Calculated properties

An O atom (neighbours Zn at 1.88 Å (which has 3 O), Ga at 1.89 Å (4 O), Zn at 2.07 Å (4 O), Zn at 2.09 Å (4 O); 2.21 Å from the defect) at an O vacancy (charge +2; the missing O was bonded to 2 Ga and 3 Zn; nearest metals Zn at 2.1 Å, Ga at 2.2 Å, Zn at 2.4 Å, Zn at 2.4 Å and Ga at 2.8 Å) in low-density amorphous InGaZnO₄ (5.53 g/cm³) (1 eV broadening, energy scale calibrated to ZnO's measured peak) was studied in r2SCAN with a full core hole (remark: not checked against measurements; a learned potential made the glass; includes a lasting rearrangement of the glass), where its maximum cross-section σ_max of the 1st of 2 O K-edge absorption peaks equals 1.52 Mb and its O K-edge XAS intensity at the top of peak 2 of 2 (as a cross section) equals 0.44 Mb.